Compound	Symmetry	Case	Method	Remark	Result	observed
BIn3Sb4	Amm2, orthorhombic	-	r²SCAN	-	enthalpy of formation 0.09 eV atom⁻¹	-
AlMo5	Cmmm, orthorhombic	+0.75% biaxial strain in the (010) plane	PET-OMat-S (machine-learned potential)	-	elastic strain energy 1.693 meV per atom; mean biaxial stress (tension positive) 2.331 GPa	-
Ge2H6Pb	C2/m, monoclinic	-	HSE03	-	theoretical minimum direct band gap 0.850 eV	-
CoO8Sr4V	Pmmn, orthorhombic	-	PBE+U	-	enthalpy of formation -2.72 eV atom⁻¹	-
Sc3IrCu2Al3	P-62m	-	r²SCAN	-	calculated density 5.800 g/cm^3; avg. NN distance rNN 2.616 angstrom; a 6.584 angstrom; unit cell dimension c 4.081 angstrom; ⟨d⟩ from the Ir site to its 9 NNs 2.639 angstrom	-
BaSbTe2F	P4/mmm	-	TASK	-	mean density of states in a window of roughly ±0.2 eV centred on EF 0.000 states/eV per atom	-
Ni4ScZn	F-43m, cubic	-	PBEsol	-	compression modulus 172 GPa	-
BaBi	P-6m2, hexagonal	-	PBEsol	-	C44 17.01 GPa; Poisson's ratio (Hill) 0.294; polycrystalline longitudinal sound velocity 2.658 km/s; transverse wave speed cT in a polycrystalline solid 1.436 km/s; θD^el 135.3 K	-
S2Sn3Te4	P3m1, trigonal	on the lattice of Zr3S2Te4	HSE06+D3(BJ)	-	theoretical energy band gap 0.00 eV	-
Y6P3As2Bi	C2/m	-	PET-OMat-S (machine-learned potential)	-	enthalpy of formation -1.46 eV atom⁻¹	-
GaMnIr2	P4/mmm	-	MACE-MPA-0 (machine-learned potential)	-	enthalpy of formation -0.34 eV atom⁻¹	-
C8H9NSe	P-1, triclinic	at 0.5 GPa	r2SCAN+D3(BJ)	without LO-TO splitting	highest optical phonon frequency at Γ 3234 cm⁻¹	-
NiRh2	C2/m, monoclinic	on the lattice of Co2Ni	r²SCAN	-	theoretical energy band gap 0.00 eV	-
Cl6Cs2IrNa	Fm-3m, cubic	on the lattice of Cs2AgIrCl6	HSE06	-	avg. NN distance rNN 2.659 angstrom; ⟨d⟩ from the Na site to its 6 NNs 2.791 angstrom	-
ZrIrCo4	F-43m	+1% uniaxial strain along [001]	PBEsol	-	calculated density 11.49 g/cm^3; avg. NN distance rNN 2.480 angstrom; minimum first-shell coordination distance d_min of Ir 2.763 angstrom; distance from iridium to the furthest atom in its first coordination sphere 2.899 angstrom; avg. transverse strain εT -0.331 %	-
Cu6GeO8	Fm-3m, cubic	at 6 GPa	PBEsol+SOC	-	mean density of states in a window of roughly ±0.4 eV centred on EF 0.420 states/eV per atom	-
SeV	Cmcm, orthorhombic	-	PBE0-1/3	doubtful	theoretical energy band gap 3.80 eV	-
Sn5Pb2Si3	Imm2	on the lattice of Sn5Ge2Si3	optB88-vdW	-	mean density of states in a window of roughly ±0.2 eV centred on EF 0.175 states/eV per atom	-
O1-NiO2	P-3m1, trigonal	+3.38% shear strain between [11-20] and [1-100]	r2SCAN+D3(BJ)	-	elastic strain energy 5.138 meV per atom; shear stress σs 5.006 GPa	-
Fe5NiPd3Pt	P4mm, tetragonal	-	PBEsol+DMFT	-	largest paramagnetic-state d-shell local moment at long times 2.684 Bohr magnetons; highest instantaneous on-site magnetic moment of the d electrons 2.858 Bohr magnetons	-
W3Ti2Si2C7	R3m	-	PET-OMat-S (machine-learned potential)	-	compression modulus 195 GPa	-
1T-S2Ti	-	-	r2SCAN+D3(BJ)	-	a 3.403 angstrom; unit cell dimension c 5.685 angstrom; calculated density 3.261 g/cm^3; avg. NN distance rNN 2.416 angstrom; minimum first-shell coordination distance d_min of S 2.416 angstrom; distance from sulfur to the furthest atom in its first coordination sphere 2.416 angstrom	a = 3.41 Å (CdI2 type), density = 3.22 g/cm³ (293 K)
AlLiO6PbSn	R3, rhombohedral	-	SCAN	-	theoretical energy band gap 1.83 eV	-
AsITe	P3m1, trigonal	-	rev-vdW-DF2	-	effective mass of electrons 0.57 m_e	-